DFT results

Formula & Space group & Functional & Mismatch between the filled Ni d states and palladium's [eV] \\
\hline
tetragonal zirconium nickel silicide (ZrNi4Si2) & P42/mnm, no. 136 & DFT-r2SCAN & 0.40 \\
ScNi4B2 & C2/c & DFT-r2SCAN & 0.35 \\
orthorhombic vanadium nickel arsenide (VNiAs2) & Pnma, no. 62 & DFT-r2SCAN & 0.37 \\
orthorhombic tantalum nickel arsenide (TaNiAs2) & Pnma, no. 62 & DFT-r2SCAN & 0.36 \\